## AsCu₄KS₄ (space group P2₁), N_S, Wyckoff position 2a (0.04, 0.44, 0.6)
DD-RSH-CAM results
ε(0/-) − E_v: 0.61 eV
E_c − ε(0/-): 2.18 eV